Computed values

When TaNbCo4 (P-6m2) is calculated with GGA-PBE (remark: doubtful), the magnetic moment is 0.03 μB per atom.